Simulation summary

At the rev-vdW-DF2 level, the dissociation step *Mo(C6H6)2 → *Mo(C6H6) + *C6H6 on H/Mo(321) with 10.8 H atoms per nm² already on the surface (surface cell area 1.67 nm²) (remark: this method missed its lab check on clean surfaces' barriers; an adsorbate's ring lies on the surface, and has nearly left its metal; no saddle, and the path may rise further) shows a barrier along the proposed path, relative to the adsorbed reactant of 0.34 eV.
At the rev-vdW-DF2//r2SCAN+rVV10 level, the etch step *TiCl3 + HCl(g) → *TiCl3-Cl + H (on 1 Cl) (HCl splitting its H-Cl bond; once the site has reacted with 3 HCl) on bare anatase TiO2(001) (1.28 nm² cell) (remark: not checked against measurements; a barrierless path may exist; a higher saddle may lie on the way; the saddle covers only a later part of the step; the surface is metastable, as it has a lower form) shows a barrier height measured from the adsorbed state of 0.06 eV, an apparent activation barrier relative to the separated reactants of -0.29 eV and an effective barrier, defined as the largest rise from any state to a later state of 0.06 eV.
According to r2SCAN molecular dynamics, one impact of a neutral 75 eV Ar atom on reconstructed β-Si3N4(0001) without any termination (normal incidence, aimed 0.1 Å from the highest Si atom, along a line passing 0.10 Å from Si 0.6 Å below the top and 1.66 Å from N at the top, slab at 0 K, depths measured down from the host's highest atom, negative above it) (remark: one trajectory, not a mean) has a kinetic energy carried by the projectile 34.6 fs into the trajectory of 0.63 eV, a kinetic energy carried by the projectile 61 fs into the trajectory of 1.34 eV, a kinetic energy carried by the projectile 84.7 fs into the trajectory of 1.56 eV, a kinetic energy carried by the projectile 108.2 fs into the trajectory of 1.70 eV and a kinetic energy carried by the projectile 130.5 fs into the trajectory of 1.74 eV.
At the ωB97X-D3(BJ) level, the TS for the homogeneous vapor-phase exchange of ligands that converts MoO2I2 and SiCl4 into MoO2ClI and SiCl3I (on the singlet potential energy surface) shows an imaginary-mode wavenumber (magnitude) of 56 1/cm and a sum of Hirshfeld atomic charges Σq over the fragment from reactant 1 of 0.10 e.
According to PBEsol (partly with r2SCAN force constants) + T-matrix and Boltzmann transport, a P dopant on an O site (P_O) in bixbyite In2O3 (Ia-3, cubic) (charge state +3, off-site P (interstitial–vacancy-like), free-carrier scattering neglected, defect concentration 1×10²⁰ cm⁻³) (remark: the same calculation in r2SCAN missed its lab check on dopants that give free carriers; the defect's scattering is probably a little low) has a lattice contribution to thermal conductivity at 300 K including boundary scattering with Lb = 20 nm of 2.55 W/(m·K), a lattice contribution to thermal conductivity at 300 K including boundary scattering with Lb = 100 nm of 3.38 W/(m·K) and a lattice contribution to thermal conductivity at 300 K including boundary scattering with Lb = 1000 nm of 4.86 W/(m·K).
According to r2SCAN ΔSCF on r2SCAN+rVV10 geometries, a surface Ru atom (bonded to O and 9 Ru, and to S of the adsorbate; 1.1 Å below the adsorbate-free surface's top heavy atom; one of 3 alike) beside adsorbed atomic S on Ru(0001)-(2×2) with 0.25 ML of O in hcp sites (surface concentration Γ = 0.99 nm⁻²) has an EB(Ru 3d5/2) (EF = 0, calibrated to one experimental line) of 280.21 eV, a Ru 3d5/2 binding energy shift relative to the substrate peak of 0.22 eV, a Ru 3d5/2 CLS in the initial-state approximation, relative to the substrate peak of 0.22 eV and a Ru 3d5/2 final-state shift vs. the substrate line of 0.00 eV.
According to LDA on r2SCAN+rVV10 geometries, a zero-bias MIM junction of FE Hf0.5Zr0.5O2(111) (Pca2_1) with Ru(0001) on both sides (6 cation planes thick, ordered alloy, hcp Ru strained to fit the film, abrupt single-domain model, polarization counted from cubic fluorite, with Pt in place of the metal of the electrode's first plane at its top interface, at the bottom electrode) (remark: the same calculation in r2SCAN+rVV10 missed its lab check; includes any change in the interface's bonding) has a change in the interfacial barrier EC − EF on ferroelectric switching (P away from minus toward the electrode) of -0.20 eV.
According to DD-PBE0 on HSE06 geometries, a Zn dopant on an Al site (Zn_Al) in wurtzite AlN (P6_3mc, hexagonal) (charge +1, spin 1, about Cs symmetry, nucleus: N with 3 Al at 1.91 Å and 1 Zn at 2.15 Å, with the most spin, mean of 2 alike) has an a_iso(¹⁴N) of 7.02 MHz, a ¹⁴N anisotropic hyperfine constant b (A∥ = a + 2b) of 13.2 MHz, an e²Qq/h (¹⁴N) of 5.13 MHz and a Voronoi spin population of the atom of 0.566 electrons.
At the r2SCAN meta-GGA level, Al substituting for Cu at the coincidence interface of Al-terminated θ-CuAl2(001) with N-terminated WC-type TaN(0001) (1.08 nm² per antisite atom, 3:15 surface unit cells, rotation angle 15°, misfit strains of 0.1% and -3.7% taken up by TaN) (remark: not checked against measurements; an idealized interface, with no sites tried inside the TaN; the conductor would break within itself first; the fracture surfaces are metastable) shows a surface segregation energy E_seg^surf relative to the antisite in bulk CuAl2, antisite on the CuAl2 fracture surface (negative if bound) of -0.79 eV.
At the HSE06 ΔSCF on r2SCAN geometries level, the O atom (of those within 4 Å) whose 1s level changes most at an O vacancy (charge +2) in amorphous mixed oxide of indium, gallium and zinc in the atomic proportions 2:3:1 (remark: not checked against measurements; a learned potential made the glass; some sites include a lasting rearrangement of the glass) shows a 1σ width of the O 1s core-level shift (CLS) distribution for 36 sites of 0.51 eV.
According to GGA-PBEsol, the band of the bend of OH bonded to two Hf (mixed with the antisymmetric Hf-O stretch of O bonded to three Hf; the 4th highest in wavenumber of 4 such; one mode per cell) at the reacting site before the step O-H* + (O)2HfCl2* → (O)3HfCl* + HCl (earlier: HfCl4 binds at O-H and loses Cl as HCl, then the grafted group loses Cl as HCl to another O-H; one surface proton had also moved) on hydroxylated m-HfO2(001) (7.6 μ-OH per nm²) (cell area 1.1 nm²) (remark: not checked against measurements; less sure, as it couples to atoms that were held) has an IR intensity per cell with the field normal to the surface of 17 km/mol.
At the DD-PBE0 on r2SCAN geometries level, an Ir atom inserted into amorphous GeS2 (q = +1, EF = Eg/2 above the VBM, average of the lowest-energy sites of all cells) (remark: not checked against measurements; a learned potential made the glass; the guest binds to a flaw of the glass in some cells; the glass settled further in some cells) shows a solution energy referenced to the isolated Ir atom of -6.23 eV.
According to r2SCAN with HSE06 band edges, Rh on Nb's site in ferroelectric LiNbO3 (R3c) (in the growth that favours it most, with chemical potentials relative to the elements of -0.69 eV for Rh and -7.72 eV for Nb) (remark: not checked against measurements) has a defect formation energy at the valence band maximum (q = +2) of -1.04 eV, a defect formation energy at the valence band maximum (q = +1) of -0.12 eV, a defect formation energy at the valence band maximum (q = 0) of 1.84 eV, a defect formation energy at the valence band maximum (q = -1) of 4.10 eV, a defect formation energy at the valence band maximum (q = -2) of 6.66 eV and a formation energy with the Fermi level at midgap of 1.59 eV.
At the DFT-LDA level, polar orthorhombic (Pca21) ZrO2 with La on 9.38% of the cation sites and V on 9.38% of the cation sites (stress-free, one quasi-random Zr26La3V3O64 cell, uniform polarization reversal with the polar and spacer layers swapping roles) (remark: the same calculation in r2SCAN+rVV10 missed its lab check; the polar phase is strongly distorted; real films switch at far lower fields) shows a homogeneous-switching coercive field from the path's steepest slope, forward of 5.3 MV/cm and a backward-switching intrinsic Ec, from the steepest gradient of the energy–polarization path of 6.7 MV/cm.
According to GGA-PBEsol, the band of the N-C stretch of CH2 bonded to C and N (mixed with the C-C stretch of CH3 bonded to C; the lower in wavenumber of 2 such; one mode per cell) at the reacting site after the step Si-H* + Hf(NEt2)4 → Si-Hf(NEt2)3* + HNEt2 on Si(100)-(2×1), with one H on each dimer atom (1.2 nm² cell) (remark: not checked against measurements; the product may have lower forms) has an IR intensity per cell with the field normal to the surface of 0.3 km/mol.
At the r2SCAN+rVV10 with HSE06 band edges level, a Bi dopant on a Se site (Bi_Se) in α-As2Se3 (4e site, 2-fold As coordination, ⟨d⟩ = 2.45 Å) (remark: such peaks were too low in GaN; this method missed its lab check on levels) shows a PL band maximum ħω_max for radiative capture of a VBM hole in charge state -1 of 0.97 eV.